Simulation summary

H12CrP4Cl2I (C2/m) by DFT-LDA → calculated band gap 1.16 eV
LiInS2 (P3m1) by DFT (PBE) (remark: doubtful) → lattice constant c 19.72 Å
CrBiMoSb3 (Pm), -2.4% uniaxial strain along [100] by DFT (PBEsol) → lattice constant a 6.030 Å, lattice constant b 3.242 Å, lattice constant c 7.042 Å, density 8.713 g/cm³, mean distance to the nearest neighbour 2.699 Å, shortest distance from Mo to its first shell of neighbours 2.696 Å
NaCaHfNbO6 (F-43m) by DFT-LDA → electron effective mass 0.47 electron masses
Ru2NiAg (R-3m) by DFT (PBEsol) → volume 13.5 Å³ per atom
WSeTe (P63mc), -1.5% biaxial strain in the (0001) plane by GW (G0W0 from PBE) → calculated smallest direct gap 1.676 eV
In2AlSb3 (P3m1) by PET-OMat-S (machine-learned potential) → volume 34.3 Å³ per atom
In4AlP5 (R3m), +1% uniaxial strain along [0001] by DFT (PBEsol) → volume 24.5 Å³ per atom
In2NP (P3m1), at 1.5 GPa by DFT (PBE) → calculated band gap 0.00 eV
TaSnSe4 (P-6m2) by rVV10 → volume 24.5 Å³ per atom
CdHg2Te3 (C2), -1.5% uniaxial strain along [100] by DFT (PBE) → lowest optical phonon at the zone centre (negative if imaginary) 16.93 cm⁻¹
PbWO5 (Pm) by DFT (PBEsol) → formation energy -1.50 eV per atom
MoSiC2 (P63mc), +2% biaxial strain in the (0001) plane, other dimensions held by PW91 (remark: doubtful: the average over energy may be far from the value at the Fermi level itself, and can even change the other way) → density of states within about 0.2 eV of the Fermi level 0.353 states/eV per atom
PtPdTe2Se2 (Pm) by DFT (PBE) → volume 23.0 Å³ per atom
Sn2GeSiN4 (Pmc21) by PET-OMat-S (machine-learned potential) → bulk modulus 110 GPa
Al3GaSe4 (I422), at 3 GPa by r2SCAN meta-GGA → density of states within about 0.2 eV of the Fermi level 0.056 states/eV per atom